| crystal | method | remark | result |
|---|---|---|---|
| an O vacancy in amorphous In-Ga-Zn oxide (In:Ga:Zn = 10:1:1) | HSE06 (relaxed in HSE06) + transition-state theory with r²SCAN prefactors | a learned potential made the glass; not checked against measurements | σ(Ea) of the defect diffusivity across samples, q = +2, T = 100–400 °C 0.25 eV |
| interstitial H in amorphous In-Si oxide (In:Si = 5:1) | HSE06 (relaxed in HSE06) + transition-state theory with r²SCAN prefactors | a learned potential made the glass; the activation energy is too high, to judge by measurements on In-Ga-Zn oxides | σ(Ea) of the defect diffusivity across samples, q = +1, T = 100–400 °C 0.18 eV |
| hydrogen interstitial (H_i) in amorphous In-Ti oxide with In:Ti = 5:1 | HISS + transition-state theory with r²SCAN prefactors | a learned potential made the glass; the activation energy is too high, to judge by measurements on In-Ga-Zn oxides | σ(Ea) of the defect diffusivity across samples, q = +1, T = 100–400 °C 0.23 eV |